Computed values

- Mg10Al3Tl (space group #8): DFT-PBE ⟨d_NN⟩ (Tl site, 10-fold coordination) 3.060 angstrom